Simulation summary

ZnInGaO4 in R3m, Li on Zn's site, in the growth that favours it most, with chemical potentials relative to the elements of -2.91 eV for Li and -2.18 eV for Zn by r2SCAN with HSE06 band edges (remark: not checked against measurements) -> defect formation energy of the +2 charge state for E<sub>F</sub> at the valence band edge 1.07 eV, defect formation energy of the -1 charge state for E<sub>F</sub> at the valence band edge 2.99 eV, formation energy with the Fermi level at midgap 1.48 eV
a-SiO<sub>2</sub> (4.1 Si-CH<sub>3</sub>/nm²), reaction SiMe3(NMe2) → SiMe3* + NMe2* (opening one of the surface's Si-O bonds; SiMe3(NMe2) = (dimethylamino)trimethylsilane), 1.45 nm² surface unit cell by r2SCAN+rVV10 (remark: an unconfirmed saddle; one patch of a glass that a learned potential made; the slab may have a lower form) -> q<sub>Bader</sub> of the reacting O atom at the transition state -1.69 e, q<sub>Bader</sub> of the reacting N atom at the transition state -1.47 e
CH<sub>3</sub>CHO/Ru(0001) adsorption system by optB88-vdW//rev-vdW-DF2 (remark: the same calculation in rev-vdW-DF2 missed its lab check) -> adsorption energy ΔE<sub>ads</sub> (exothermic negative) -1.21 eV, formation energy relative to CH<sub>4</sub>(g), H<sub>2</sub>O(g) and H<sub>2</sub>(g) 1.27 eV
clean molybdenum (110) surface, reaction Mo(cht)(CO)3 → Mo(cht)(CO)2* + CO* (Mo(cht)(CO)3 = tricarbonyl(cycloheptatriene)molybdenum) at a full inhibitor layer of bis(dimethylamino)dimethylsilane (bound by SiMe2(NMe2)2 → SiC6H17N2* + ½ H2; 2.0 per nm²), 1.54 nm² supercell, gas pressure 10 Pa by transition-state theory on rev-vdW-DF2//r2SCAN+rVV10 (remark: not checked against measurements; from a constrained structure, not a true saddle; the inhibitors move aside, over an unknown barrier; the rate leaves out the wait in a deeper state, so may be far too fast; the top may be a constrained point on the way into the layer; with estimated vibrations) -> log10 of the net turnover frequency in s⁻¹ at 150 °C, neglecting competing reactions -9.7, log10 of the net turnover frequency in s⁻¹ at 250 °C, neglecting competing reactions -8.6, log10 of the net turnover frequency in s⁻¹ at 350 °C, neglecting competing reactions -7.7